Calculated properties

Calculations on NaAg3HfS4 (space group P-43m, no. 215) with r2SCAN+D3(BJ) yield a volume per atom of 24.6 A^3/atom. With r2SCAN, we obtain for Sc2S3 (space group R-3c, no. 167) (-0.8% biaxial strain parallel to (11-20)) a volume per atom of 21.0 A^3/atom. With r2SCAN-L, we obtain for Cu2GeSSe2 (space group Cmc21, no. 36) a volume per atom of 20.7 A^3/atom. With PBEsol0, we obtain for InScGaAl2N5 (space group Cm, no. 8) a volume per atom of 12.0 A^3/atom. With r2SCAN, we obtain for Mg4BiAsN6 (space group Cm, no. 8) a volume per atom of 13.2 A^3/atom. With HSE06, we obtain for Ti2Pt (space group I4/mmm, no. 139) a volume per atom of 15.8 A^3/atom. With LDA, we obtain for NiAlP (space group F-43m, no. 216) a volume per atom of 13.0 A^3/atom. With HSE06, we obtain for YPtAg (space group Cmcm, no. 63) a volume per atom of 20.5 A^3/atom.